Simulation summary

Formula & Symmetry & System & expt. & Functional & Remark & Work function Φ [eV] \\
\hline
(0001)-oriented hcp Ag surface & P6$_{3}$/mmc & 14.4 Å thick & Ag (Fm-3m): work function = 4.5 eV (approximate value) & DFT (r2SCAN) & - & 4.4 \\
TiS$_{2}$ & P$\bar{3}$m1 & 2D sheet, number of layers: 4 & - & PBE+D3(BJ) & - & 5.8 \\
(100)-oriented Pd$_{2}$SrGe$_{2}$ surface & I4/mmm & 4.4 Å thick & - & DFT (PBEsol) & - & 3.8 \\
(001)-oriented fcc Tc surface & - & 7.7 Å thick & Tc (P63/mmc): work function = 4.58 eV (polycrystal) & PBE+rVV10L & - & 4.5 \\
(100)-oriented Ti$_{8}$CN$_{3}$ surface & Cmmm & 10.4 Å thick & - & DFT (r2SCAN) & - & 3.5 \\
WSSe & R3m & 2D sheet, number of layers: 4 & - & PBE+D3(BJ) & doubtful & 5.6 \\
(11$\bar{2}$0)-oriented H-phase AlTi$_{2}$N surface & - & 7.5 Å thick & - & DFT (PBE) & - & 3.3 \\
ZrTi2O & Cmmm & (100) surface, 4.7 Å film & - & DFT (PBE) & - & 3.8 \\
(100)-oriented B27 TiSi surface & - & 13.1 Å thick & - & vdW-DF-cx & - & 2.7 \\
(100)-oriented Cu2Sb-type Fe$_{2}$As surface & - & 9.2 Å thick & - & DFT (r2SCAN) & doubtful & 4.7 \\
(100)-oriented NbTiO$_{4}$ surface & I$\bar{4}$m2 & 3.9 Å thick & - & WC & - & 3.9 \\
HfSnSe3Te & Cm & sheet, 1 layer & - & PBE+D3(BJ) & doubtful & 5.4 \\